Crystal  Space group  Functional  Lattice constant a [Å]  Cell parameter along the c axis [Å]  ρ [g cm⁻³]  Nearest-neighbor distance averaged over all atoms [Å]  Shortest Co–neighbor distance in the first coordination shell [Å]  Longest Co bond length in the first coordination shell [Å]
CoPdNi  P3m1, #156  DFT-PBEsol  2.590  6.197  10.34  2.469  2.408  2.616